PtSbP (P21/c, No. 14) / DFT-r2SCAN / unscreened plasma frequency 1.58 eV / rms electron group velocity at EF 4.81 ×10⁵ m/s / bulk resistivity × electron mean free path 97.8 ×10⁻¹⁶ Ω m² / ωp,min 1.46 eV / largest intraband plasma frequency 1.78 eV / electrical resistivity times electron mean free path (ρ·λ) for transport along the best axis 82.1 ×10⁻¹⁶ Ω m²
La6SnP2Te3 (C2/m) / r²SCAN+rVV10 / unscreened plasma frequency 2.95 eV / rms electron group velocity at EF 5.12 ×10⁵ m/s / bulk resistivity × electron mean free path 30.1 ×10⁻¹⁶ Ω m² / ωp,min 2.46 eV / largest intraband plasma frequency 3.25 eV / electrical resistivity times electron mean free path (ρ·λ) for transport along the best axis 24.9 ×10⁻¹⁶ Ω m²
Y2Ir5InB2 (P4/mbm, No. 127) / DFT-r2SCAN / unscreened plasma frequency 2.22 eV / rms electron group velocity at EF 3.46 ×10⁵ m/s / bulk resistivity × electron mean free path 37.5 ×10⁻¹⁶ Ω m² / ωp,min 1.88 eV / largest intraband plasma frequency 2.77 eV / electrical resistivity times electron mean free path (ρ·λ) for transport along the best axis 22.6 ×10⁻¹⁶ Ω m²
Sc2InAl (P4/mmm) / DFT-r2SCAN / unscreened plasma frequency 3.56 eV / rms electron group velocity at EF 4.26 ×10⁵ m/s / bulk resistivity × electron mean free path 17.9 ×10⁻¹⁶ Ω m² / ωp,min 3.51 eV / largest intraband plasma frequency 3.59 eV / electrical resistivity times electron mean free path (ρ·λ) for transport along the best axis 17.6 ×10⁻¹⁶ Ω m²
ZrCo2Ga3 (Cmcm, No. 63) / DFT-r2SCAN / unscreened plasma frequency 2.44 eV / rms electron group velocity at EF 2.64 ×10⁵ m/s / bulk resistivity × electron mean free path 23.9 ×10⁻¹⁶ Ω m² / ωp,min 2.29 eV / largest intraband plasma frequency 2.58 eV / electrical resistivity times electron mean free path (ρ·λ) for transport along the best axis 20.8 ×10⁻¹⁶ Ω m²
HfAl2Si (Cmcm) / DFT-r2SCAN / unscreened plasma frequency 4.48 eV / rms electron group velocity at EF 6.80 ×10⁵ m/s / bulk resistivity × electron mean free path 17.3 ×10⁻¹⁶ Ω m² / ωp,min 3.42 eV / largest intraband plasma frequency 5.51 eV / electrical resistivity times electron mean free path (ρ·λ) for transport along the best axis 12.0 ×10⁻¹⁶ Ω m²
WNiP8 (P-31c, No. 163) / DFT-r2SCAN / unscreened plasma frequency 1.67 eV / rms electron group velocity at EF 3.08 ×10⁵ m/s / bulk resistivity × electron mean free path 60.0 ×10⁻¹⁶ Ω m² / ωp,min 1.56 eV / largest intraband plasma frequency 1.89 eV / electrical resistivity times electron mean free path (ρ·λ) for transport along the best axis 53.3 ×10⁻¹⁶ Ω m²
La8AgAl2 (Immm) / DFT-r2SCAN / unscreened plasma frequency 2.44 eV / rms electron group velocity at EF 2.46 ×10⁵ m/s / bulk resistivity × electron mean free path 21.8 ×10⁻¹⁶ Ω m² / ωp,min 2.20 eV / largest intraband plasma frequency 2.56 eV / electrical resistivity times electron mean free path (ρ·λ) for transport along the best axis 20.2 ×10⁻¹⁶ Ω m²
Ti6Rh5Pd (Immm) / DFT-r2SCAN / unscreened plasma frequency 4.23 eV / rms electron group velocity at EF 3.21 ×10⁵ m/s / bulk resistivity × electron mean free path 10.4 ×10⁻¹⁶ Ω m² / ωp,min 3.71 eV / largest intraband plasma frequency 5.03 eV / electrical resistivity times electron mean free path (ρ·λ) for transport along the best axis 7.21 ×10⁻¹⁶ Ω m²
NbPdAuZn (P4mm, No. 99) / DFT-r2SCAN / unscreened plasma frequency 5.48 eV / rms electron group velocity at EF 6.11 ×10⁵ m/s / bulk resistivity × electron mean free path 10.6 ×10⁻¹⁶ Ω m² / ωp,min 3.85 eV / largest intraband plasma frequency 6.13 eV / electrical resistivity times electron mean free path (ρ·λ) for transport along the best axis 8.78 ×10⁻¹⁶ Ω m²
La8AgSn2 (C2/m, No. 12) / DFT-r2SCAN / unscreened plasma frequency 1.91 eV / rms electron group velocity at EF 2.08 ×10⁵ m/s / bulk resistivity × electron mean free path 30.8 ×10⁻¹⁶ Ω m² / ωp,min 1.46 eV / largest intraband plasma frequency 2.14 eV / electrical resistivity times electron mean free path (ρ·λ) for transport along the best axis 25.7 ×10⁻¹⁶ Ω m²
Y3Ag4Al2 (C2/m, No. 12) / DFT-r2SCAN / unscreened plasma frequency 3.76 eV / rms electron group velocity at EF 4.46 ×10⁵ m/s / bulk resistivity × electron mean free path 16.7 ×10⁻¹⁶ Ω m² / ωp,min 3.21 eV / largest intraband plasma frequency 4.30 eV / electrical resistivity times electron mean free path (ρ·λ) for transport along the best axis 13.4 ×10⁻¹⁶ Ω m²
Y3In3Al2 (Cmcm, No. 63) / DFT-r2SCAN / unscreened plasma frequency 2.64 eV / rms electron group velocity at EF 3.09 ×10⁵ m/s / bulk resistivity × electron mean free path 23.5 ×10⁻¹⁶ Ω m² / ωp,min 2.39 eV / largest intraband plasma frequency 2.97 eV / electrical resistivity times electron mean free path (ρ·λ) for transport along the best axis 18.3 ×10⁻¹⁶ Ω m²
MgAg5Sb (P4/mmm) / DFT-r2SCAN / unscreened plasma frequency 6.82 eV / rms electron group velocity at EF 9.81 ×10⁵ m/s / bulk resistivity × electron mean free path 11.0 ×10⁻¹⁶ Ω m² / ωp,min 6.51 eV / largest intraband plasma frequency 7.39 eV / electrical resistivity times electron mean free path (ρ·λ) for transport along the best axis 9.90 ×10⁻¹⁶ Ω m²
CaAl2 (Imma, No. 74) / DFT-r2SCAN / unscreened plasma frequency 3.37 eV / rms electron group velocity at EF 5.69 ×10⁵ m/s / bulk resistivity × electron mean free path 26.4 ×10⁻¹⁶ Ω m² / ωp,min 2.51 eV / largest intraband plasma frequency 3.90 eV / electrical resistivity times electron mean free path (ρ·λ) for transport along the best axis 21.4 ×10⁻¹⁶ Ω m²
TbCo3B2 (P6/mmm, No. 191) / DFT-r2SCAN / unscreened plasma frequency 3.04 eV / rms electron group velocity at EF 3.31 ×10⁵ m/s / bulk resistivity × electron mean free path 19.6 ×10⁻¹⁶ Ω m² / ωp,min 2.04 eV / largest intraband plasma frequency 4.40 eV / electrical resistivity times electron mean free path (ρ·λ) for transport along the best axis 9.66 ×10⁻¹⁶ Ω m²
Mg6PdAu3 (P21/m, No. 11) / DFT-r2SCAN / unscreened plasma frequency 6.16 eV / rms electron group velocity at EF 9.36 ×10⁵ m/s / bulk resistivity × electron mean free path 12.7 ×10⁻¹⁶ Ω m² / ωp,min 5.69 eV / largest intraband plasma frequency 6.78 eV / electrical resistivity times electron mean free path (ρ·λ) for transport along the best axis 10.8 ×10⁻¹⁶ Ω m²
Ag2GaS3 (Cc, No. 9) / DFT-r2SCAN / unscreened plasma frequency 2.05 eV / rms electron group velocity at EF 2.34 ×10⁵ m/s / bulk resistivity × electron mean free path 29.9 ×10⁻¹⁶ Ω m² / ωp,min 1.75 eV / largest intraband plasma frequency 2.42 eV / electrical resistivity times electron mean free path (ρ·λ) for transport along the best axis 20.8 ×10⁻¹⁶ Ω m²
Y6Bi2SbTe3 (C2/m, No. 12) / r²SCAN+rVV10 / unscreened plasma frequency 3.99 eV / rms electron group velocity at EF 6.85 ×10⁵ m/s / bulk resistivity × electron mean free path 22.0 ×10⁻¹⁶ Ω m² / ωp,min 3.73 eV / largest intraband plasma frequency 4.32 eV / electrical resistivity times electron mean free path (ρ·λ) for transport along the best axis 19.3 ×10⁻¹⁶ Ω m²
Hf4RhAg (P4/mmm, No. 123) / DFT-r2SCAN / unscreened plasma frequency 3.79 eV / rms electron group velocity at EF 4.68 ×10⁵ m/s / bulk resistivity × electron mean free path 16.5 ×10⁻¹⁶ Ω m² / ωp,min 2.36 eV / largest intraband plasma frequency 4.34 eV / electrical resistivity times electron mean free path (ρ·λ) for transport along the best axis 12.6 ×10⁻¹⁶ Ω m²
V6GaSi (Amm2) / DFT-r2SCAN / unscreened plasma frequency 2.17 eV / rms electron group velocity at EF 2.24 ×10⁵ m/s / bulk resistivity × electron mean free path 24.9 ×10⁻¹⁶ Ω m² / ωp,min 1.59 eV / largest intraband plasma frequency 2.81 eV / electrical resistivity times electron mean free path (ρ·λ) for transport along the best axis 15.5 ×10⁻¹⁶ Ω m²
Sr2HfTaO6 (Fm-3m, No. 225) / DFT-r2SCAN / unscreened plasma frequency 3.71 eV / rms electron group velocity at EF 5.89 ×10⁵ m/s / bulk resistivity × electron mean free path 21.1 ×10⁻¹⁶ Ω m²
Nb4SnC2N (P-6m2, No. 187) / DFT-r2SCAN / unscreened plasma frequency 4.95 eV / rms electron group velocity at EF 5.92 ×10⁵ m/s / bulk resistivity × electron mean free path 12.3 ×10⁻¹⁶ Ω m² / ωp,min 2.88 eV / largest intraband plasma frequency 5.71 eV / electrical resistivity times electron mean free path (ρ·λ) for transport along the best axis 9.47 ×10⁻¹⁶ Ω m²
BaCuAgSn2 (I-4m2, No. 119) / DFT-r2SCAN / unscreened plasma frequency 5.15 eV / rms electron group velocity at EF 8.45 ×10⁵ m/s / bulk resistivity × electron mean free path 16.1 ×10⁻¹⁶ Ω m² / ωp,min 4.77 eV / largest intraband plasma frequency 5.84 eV / electrical resistivity times electron mean free path (ρ·λ) for transport along the best axis 14.0 ×10⁻¹⁶ Ω m²
DyZn5 (P6/mmm) / DFT-r2SCAN / unscreened plasma frequency 5.22 eV / rms electron group velocity at EF 7.79 ×10⁵ m/s / bulk resistivity × electron mean free path 14.6 ×10⁻¹⁶ Ω m² / ωp,min 4.96 eV / largest intraband plasma frequency 5.71 eV / electrical resistivity times electron mean free path (ρ·λ) for transport along the best axis 13.1 ×10⁻¹⁶ Ω m²
Y2Fe3Ru (P63/mmc, No. 194) / DFT-r2SCAN / unscreened plasma frequency 2.63 eV / rms electron group velocity at EF 2.46 ×10⁵ m/s / bulk resistivity × electron mean free path 22.2 ×10⁻¹⁶ Ω m² / ωp,min 2.27 eV / largest intraband plasma frequency 3.23 eV / electrical resistivity times electron mean free path (ρ·λ) for transport along the best axis 16.0 ×10⁻¹⁶ Ω m²
YCu3Pt4O12 (Im-3, No. 204) / r²SCAN+U / unscreened plasma frequency 1.99 eV / rms electron group velocity at EF 2.41 ×10⁵ m/s / bulk resistivity × electron mean free path 31.4 ×10⁻¹⁶ Ω m² / degree of spin polarization of the current -80 %
NiIr2Ga3 (P4/mmm) / DFT-r2SCAN / unscreened plasma frequency 4.81 eV / rms electron group velocity at EF 6.14 ×10⁵ m/s / bulk resistivity × electron mean free path 13.9 ×10⁻¹⁶ Ω m² / ωp,min 4.66 eV / largest intraband plasma frequency 5.11 eV / electrical resistivity times electron mean free path (ρ·λ) for transport along the best axis 12.2 ×10⁻¹⁶ Ω m²
Y2Pt2Ag (P4/mbm, No. 127) / DFT-r2SCAN / unscreened plasma frequency 3.93 eV / rms electron group velocity at EF 4.91 ×10⁵ m/s / bulk resistivity × electron mean free path 17.2 ×10⁻¹⁶ Ω m² / ωp,min 3.69 eV / largest intraband plasma frequency 4.37 eV / electrical resistivity times electron mean free path (ρ·λ) for transport along the best axis 13.7 ×10⁻¹⁶ Ω m²
Pd8BBi2 (C2/m) / DFT-r2SCAN / unscreened plasma frequency 4.13 eV / rms electron group velocity at EF 5.32 ×10⁵ m/s / bulk resistivity × electron mean free path 16.5 ×10⁻¹⁶ Ω m² / ωp,min 3.27 eV / largest intraband plasma frequency 5.40 eV / electrical resistivity times electron mean free path (ρ·λ) for transport along the best axis 10.5 ×10⁻¹⁶ Ω m²
Zr5Ru3 (P4/mmm, No. 123) / DFT-r2SCAN / unscreened plasma frequency 3.81 eV / rms electron group velocity at EF 4.01 ×10⁵ m/s / bulk resistivity × electron mean free path 14.5 ×10⁻¹⁶ Ω m² / ωp,min 1.95 eV / largest intraband plasma frequency 4.46 eV / electrical resistivity times electron mean free path (ρ·λ) for transport along the best axis 10.7 ×10⁻¹⁶ Ω m²
Cu5Au2Ga2 (P-1) / DFT-r2SCAN / unscreened plasma frequency 5.36 eV / rms electron group velocity at EF 7.89 ×10⁵ m/s / bulk resistivity × electron mean free path 14.5 ×10⁻¹⁶ Ω m² / ωp,min 4.73 eV / largest intraband plasma frequency 6.14 eV / electrical resistivity times electron mean free path (ρ·λ) for transport along the best axis 11.2 ×10⁻¹⁶ Ω m²